DFT results

Compound & Case & Theory & Remark & Adsorption energy for molecular (undissociated) adsorption, negative if favourable [eV] \\
\hline
OH-terminated amorphous HfO$_{2}$ (6.7 OH nm⁻²) & Hf(NO3)4 adsorbed on a full inhibitor layer of acetic acid (bound by AcOH + OH* → C2H3O2* + H2O; 6.7 per nm²), less one molecule per cell,, 1.19 nm² surface unit cell & r2SCAN+rVV10 & not checked against measurements; includes a rearrangement of the surface; one patch of a glass that a learned potential made & -1.64 \\